Formula; Space group; System; Theory; Remark; Result
MeCHO adsorbed on bare TiN(100); -; coverage 0.86 per nm², intact; r²SCAN+rVV10; -; "E_def(surface) 1.25 eV; molecular deformation energy on adsorption 2.55 eV; E_int between the deformed adsorbate and surface -5.24 eV; nonlocal dispersion contribution to the adsorption energy -0.27 eV"
gas-phase dissociative electron attachment e⁻ + SiCpCl → SiCp + Cl⁻; -; -; r²SCAN-D4//ωB97X-D3(BJ); not checked against measurements; thermochemical reaction threshold ΔE(0 K) 0.89 eV
gas-phase dissociation V(OiPr)2 → V(OiPr) + OiPr; -; -; PBE0-D3(BJ)//ωB97X-D3(BJ); not checked against measurements; bond cleavage energy at 0 K 4.69 eV
dissociative electron attachment to gas-phase BBr yielding Br⁻ and B; -; -; CCSD(T)//ωB97X-D3(BJ); not checked against measurements; thermochemical reaction threshold ΔE(0 K) 1.06 eV
Mo; Im-3m; in shear on (123) along [-1-11], other stresses relaxed; r²SCAN; -; "strain energy at 19.2% shear strain 207.7 meV/atom; strain energy at 21% shear strain 236.2 meV/atom"
gaseous HfF4(NMe3); -; name: tetrafluoro(trimethylamine)hafnium; B2GP-PLYP-D3(BJ)//ωB97X-D3(BJ); not checked against measurements; "ionisation energy (vertical) 10.85 eV; ionization energy (adiabatic, cation in loosely held pieces) 8.81 eV"
wurtzite GaN alloyed with Zn and Hf at 16.7% and 16.7% of the cation sites, respectively; -; stress-free, one quasi-random Ga32Zn8Hf8N48 cell; GGA-PBEsol; the same calculation in r2SCAN+rVV10 missed its lab check; "in-plane optical dielectric constant (perpendicular to c) 6.49; ε∞,∥ 6.73"
pseudomorphic Fe on clean ZrN(100); -; 3 monolayers; r²SCAN+rVV10; -; "work function Φ 4.08 eV; shortest distance between the first layer and substrate N atoms 1.98 Å; mean Bader charge per first-layer atom -0.05 e; layer-resolved Hirshfeld spin moment per atom of the top layer, absolute value 3.21 μB; d-band center of the top layer relative to the Fermi level -1.15 eV"
a-Si3N4 with an areal density of 4.3 per nm² for NH2 and 4.3 per nm² for NH; -; "reaction [CH2O3S]H* + RuO4 → [CH2O3S]ORuO2(OH)* at a full inhibitor layer of methanesulfonic acid (bound by MeSO3H + NH2* → CH3SO3* + NH3; 3.4 per nm²), 1.16 nm² cell"; optB88-vdW//r²SCAN+rVV10; "not checked against measurements; its edge-sharing tetrahedra may be unusually reactive; one patch of a glass that a learned potential made; the slab has a lower form"; reaction energy with the products still adsorbed, referenced to the separated reactants -0.74 eV
LiAl; Fd-3m; antisite disorder, long-range order parameter 0.00, where 1 is ordered and 0 random; GGA-PBEsol; a cell changed shape, which a film might not allow; "minimum Al–Al nearest-neighbor distance 2.64 Å; minimum interatomic distance r_min for Al-Li pairs 2.60 Å; minimum Li–Li nearest-neighbor distance 2.65 Å"
GaN; -; (B_Ga + N_i) complex, charge +2, spin 1/2, about Cs symmetry, nucleus: N with 1 B at 1.47 Å and 3 Ga at 1.98 to 2.12 Å, 2.41 Å from the atom with the most spin; r²SCAN on HSE06 geometries; in a test radical the isotropic part was over 25% off the all-electron value; "a_iso(¹⁴N) 7.01 MHz; ¹⁴N anisotropic hyperfine constant b (A∥ = a + 2b) 1.51 MHz"
Rh2Si; Pnma; off-center C on Si's site; r²SCAN + defect scattering theory; not checked against measurements; "Tr(Δρ0)/(3c) (c → 0) 37.7 μΩ cm per at.%; dilute-limit defect resistivity per at.% for current along a 41.6 μΩ cm per at.%; specific residual resistivity along the b axis (dilute limit) 41.7 μΩ cm per at.%; out-of-plane (c-axis) residual resistivity per at.%, dilute limit 29.9 μΩ cm per at.%"
gaseous Pd(iPr-fmd)2; -; iPr-fmd: N,N'-diisopropylformamidinato; PBE0-D3(BJ); -; "shortest center-to-ligand Pd-N distance 2.044 Å; maximum Pd-N distance between the central atom and its ligands 2.076 Å; q(Pd) of the central atom, IAO 0.66 e; central-atom Pd charge from Bader charge analysis 0.74 e"
polar orthorhombic (Pca21) ZrO2 with Ba on 3.12% of the cation sites and compensating vacancies on 1.56% of the O sites; -; clamped to the polar phase's (001) plane at 0% biaxial strain, in its own lowest orientation, one quasi-random Zr31BaO63 cell; r²SCAN+rVV10; -; "volume per cation site 34.22 Å³; mean biaxial stress (tension positive) 0.0 GPa"
near-interface V_O at the 4H-SiC(11-20)/SiO2 interface; -; 3.9 Å into the amorphous SiO2 from interface 1, at a site bonded to 2 Si, Fermi level at the VBM of 4H-SiC, against O2 molecules; r²SCAN; "one site in one model; not converged with the cell's size; not checked against measurements"; formation energy, charge state +2 7.35 eV
α-cristobalite SiO2(101) with 4.9 single silanols per nm²; -; "etch step (*O)3Ti(OH) + HCl(g) → (*O)3TiCl + H2O(g) (HCl replacing OH; Ti in place of the reacting Si atom), 1.63 nm² cell"; r²SCAN+rVV10; -; "E_HOMO − E_vac of the slab before reaction -8.31 eV; vacuum-aligned LUMO level of the starting slab -3.31 eV; slab HOMO energy vs. vacuum after reaction, with any gas-phase product removed -8.30 eV; position of the slab's lowest empty electronic level after the step and loss of any gaseous product (vacuum level set to zero) -3.70 eV"
molybdenum cluster (n = 2) on a bare RuO2(110) substrate; -; lowest form found, unreacted with the surface; r²SCAN+rVV10; "this method missed its lab check; a much lower form may have been missed; rests on an intact structure that is metastable against reacting with the surface; the slab's magnetism may be an artefact; a cluster changed between flat and heaped in this method"; "island binding energy per atom with respect to well-separated adatoms (> 0 if bound) 0.80 eV; dissociation energy for loss of one atom as an isolated adatom 1.60 eV; energy per metal atom referenced to the bulk phase of the metal 0.90 eV; per-atom atomisation energy of the adsorbed cluster into gas-phase atoms, leaving the clean slab 5.09 eV"
dissociation of adsorbed SiF2CH3 into SiFCH3* and F* on Si-terminated t-MoSi2(112) (tetragonal); -; -; RPBE//rev-vdW-DF2; not checked against measurements; reaction energy at infinite separation of the adsorbed species 0.10 eV
splitting of Al(C2H5)Br2* into AlBr2* + C2H5* on the mixed aluminum/scandium-terminated Al3Sc(111) surface; -; -; optB88-vdW//rev-vdW-DF2; this method puts whole depositions too far uphill; reaction energy at infinite separation of the adsorbed species 0.41 eV
dissociation step *Ir(PF3)2 → *Ir(PF3) + *PF3 on the (111) facet of Ir; -; -; RPBE//rev-vdW-DF2; this method puts whole depositions too far uphill; reaction energy at infinite separation of the adsorbed species 0.07 eV
InP; -; La_In, neutral, 1e20 defects/cm³; r²SCAN + T-matrix and Boltzmann transport; this method missed its lab check; "phonon thermal conductivity at 300 K with the defect's mass mismatch but unchanged force constants 54.0 W/mK; κ_lat at 300 K with the defect modeled as a pure force-constant perturbation 21.1 W/mK"
Si; -; (B_Si + Co_i) complex, charge 0, spin 1, about C3v symmetry, nucleus: Si with 4 Si at 2.35 to 2.37 Å, 4.4 Å from the atom with the most spin, mean of 6 alike; HSE; the isotropic part lacks core polarization; "²⁹Si principal hyperfine coupling constant (smallest in magnitude) -3.75 MHz; ²⁹Si hyperfine parameter A2 (principal values ordered by magnitude) -3.90 MHz; largest-magnitude principal component of A(²⁹Si) -5.16 MHz"
Si-Si bond-breaking attack of HF2⁻(aq) on the Si(OH)2F-SiH3 cluster model of silicon; -; 3 further explicit waters, etchant at 1 mol/L, associative path; B3LYP-D4/C-PCM; this method missed its lab check; ΔG(lower → upper point) at T = 25 °C using the barrier-determining pair from ωB97M-V 87.5 kJ/mol
a-InGaZnO4 (low density, 5.24 g/cc); -; "Zn atom (bonded to 4 O; to 5 O without the defect; 3.47 Å from the defect) at an O vacancy (charge +2; the missing O was bonded to 2 Ga and 2 Zn; nearest metals Zn at 1.8 Å, Zn at 2.5 Å, Ga at 2.5 Å, Ga at 2.6 Å and Zn at 3.5 Å)"; LAK on r²SCAN geometries; "such values missed their lab check; a learned potential made the glass; includes a lasting rearrangement of the glass"; ⁶⁷Zn C_Q 10.6 MHz